Computed values

We ran ωB97M-V/SMD//B3LYP-D4 on the second intermediate of aqueous Zn-S bond oxidation by Br2 in the ZnS cluster model Zn(OH)(H2O)2-SH (3 further explicit waters, etchant at 1 mol/L, multistep oxidation; at this point: with the bond whole and no new group other than water on the metal after the oxidant has split) and found that its Wiberg bond order between the central Zn and the leaving S is 0.36, its IAO atomic charge at the Zn centre is 1.49 e and its IAO atomic charge on the departing S atom is -0.60 e.